DFT results

Within r2SCAN meta-GGA, BaCa4Ag5 (space group P4/mmm) is found to have a DOS at EF of 0.72 per eV per atom.
ScRhCuAl (space group F-43m, #216) was studied in r2SCAN meta-GGA, where its DOS at EF equals 0.52 per eV per atom.
Within r2SCAN meta-GGA, BaSr4In5 (space group P4/mmm, #123) is found to have a DOS at EF of 0.24 per eV per atom.
MnSbSe3 (space group Pnma) was studied in r²SCAN+rVV10, where its DOS at EF equals 0.23 per eV per atom.
Within r2SCAN meta-GGA, Ag3GaAl4 (space group Pmn21) is found to have a DOS at EF of 0.33 per eV per atom.
Ni9CuZn2 (space group P4/mmm, #123) was studied in r2SCAN meta-GGA, where its DOS at EF equals 0.69 per eV per atom.
Within r2SCAN meta-GGA, Zr3Ru4P4 (space group Immm, #71) is found to have a DOS at EF of 0.42 per eV per atom.
Within r2SCAN meta-GGA, Ag8Ge (space group I4/mmm) is found to have a DOS at EF of 0.25 per eV per atom.
Within r2SCAN meta-GGA, EuIr2B2 (space group Fddd) is found to have a DOS at EF of 0.36 per eV per atom.
BaInN (space group C2/m, #12) was studied in r²SCAN+rVV10, where its DOS at EF equals 0.26 per eV per atom.
ScNb2Ga4 (space group I4/mmm, #139) was studied in r2SCAN meta-GGA, where its DOS at EF equals 0.34 per eV per atom.
V6PtGa5 (space group Immm, #71) was studied in r2SCAN meta-GGA, where its DOS at EF equals 0.35 per eV per atom.
Within r2SCAN meta-GGA, Hf2PtGe2 (space group C2/m, #12) is found to have a DOS at EF of 0.29 per eV per atom.
Within r2SCAN meta-GGA, Nb2Pd9Ga (space group P4/mmm, #123) is found to have a DOS at EF of 0.76 per eV per atom.
Within r2SCAN meta-GGA, BaMgZn (space group P2_1/c, #14) is found to have a DOS at EF of 0.63 per eV per atom.
Mg2CuAuBi2 (space group Pm, #6) was studied in r2SCAN meta-GGA, where its DOS at EF equals 0.15 per eV per atom.
C22H16AgN2O8S8 (space group P-1, #2) was studied in r²SCAN+rVV10, where its DOS at EF equals 0.058 per eV per atom.
Within r2SCAN meta-GGA, TmPt2Si2 (space group I4/mmm, #139) is found to have a DOS at EF of 0.52 per eV per atom.
SrCa3Rh8 (space group R3m, #160) was studied in r2SCAN meta-GGA, where its DOS at EF equals 0.78 per eV per atom.
SrMgPd2In4 (space group Amm2, #38) was studied in r2SCAN meta-GGA, where its DOS at EF equals 0.28 per eV per atom.
Within r2SCAN meta-GGA, Sc5FeCu4 (space group P4/mmm, #123) is found to have a DOS at EF of 0.82 per eV per atom.
Within r2SCAN meta-GGA, CrNi2Pt (space group P4/mmm, #123) is found to have a DOS at EF of 0.84 per eV per atom.
ThIn (space group Pbcm, #57) was studied in r2SCAN meta-GGA, where its DOS at EF equals 0.82 per eV per atom.
Within r²SCAN+U, SrFe2IrO6(O2) (space group P-1, #2) is found to have a DOS at EF of 0.065 per eV per atom.